PBEsol on HSE06 geometries predicts that Al on Hf's site next to Ta on Hf's site in HfZrO4 (space group Pc) (polar orthorhombic phase, Hf and Zr in alternate (001) planes, charge -1, spin 1/2, about C1 symmetry, nucleus: Zr with 7 O at 2.08 to 2.29 Å, 3.39 Å from the atom with the most spin) (remark: hardly checked against measurements for such a metal; the isotropic part lacks core polarization) has a ⁹¹Zr dipolar hyperfine term T (A∥ = a_iso + 2T) of 1.11 MHz.
r²SCAN on HSE06 geometries predicts that a W-for-Zr substitution in monoclinic zirconium dioxide (charge +1, spin 1/2, about C1 symmetry, nucleus: Zr with 7 O at 2.05 to 2.27 Å, 3.44 Å from the atom with the most spin) (remark: hardly checked against measurements for such a metal; the isotropic part lacks core polarization; in a test radical the isotropic part was over 25% off the all-electron value) has a ⁹¹Zr dipolar hyperfine term T (A∥ = a_iso + 2T) of -1.09 MHz.